First-principles data

compound & symmetry & system & theory & remark & result \\
\hline
cubic nickel disilicide (NiSi$_{2}$) & Fm$\bar{3}$m & Pt randomly substituted for Ni, 36% of Ni sites, equivalent to 12.1 per 100 total lattice sites & LDA on PBEsol geometries & - & Fermi-level DOS per atom 0.28 states/(eV atom) \\
a single Si adatom on Zr(0001) & - & - & transition-state theory on PBEsol & the same calculation in r2SCAN+rVV10 missed its lab check on barriers & adatom hop rate per path along the easy diffusion direction at 25 °C 5e+09 s⁻¹; adatom hop rate per path along the easy diffusion direction at 100 °C 2.1e+10 s⁻¹; adatom hop rate per path along the easy diffusion direction at 250 °C 1.1e+11 s⁻¹; adatom hop rate per path along the easy diffusion direction at 400 °C 2.6e+11 s⁻¹ \\
V_O near the interface of amorphous HfO$_{2}$ deposited on monolayer WSe$_{2}$ & - & within amorphous HfO$_{2}$ at 4.6 Å from interface 1, bonded neighbors of site: 4 Hf, E$_{F}$ − E$_{V}$(monolayer WSe$_{2}$) = 0, vs. molecular O$_{2}$ & HISS & one site in one model; not checked against measurements & E^f (q = +1) 4.78 eV; E^f (q = 0) 6.45 eV \\
rhombohedral indium gallium zinc oxide (ZnInGaO$_{4}$) & R3m & K$_{\mathrm{In}}$ center, ordered host, defect charge -2, defect density 1E20/cm³, carrier scattering of phonons omitted, direction-averaged & PBEsol (partly with r2SCAN force constants) + T-matrix and Boltzmann transport & the same calculation in r2SCAN missed its lab check on dopants that give free carriers; the defect's scattering is probably a little low; the real, disordered material conducts heat much less well & lattice thermal conductivity κ$_{L}$ at 200 K 31.7 W/m-K; lattice thermal conductivity κ$_{L}$ at 400 K 14.3 W/m-K; lattice thermal conductivity κ$_{L}$ at 600 K 9.29 W/m-K \\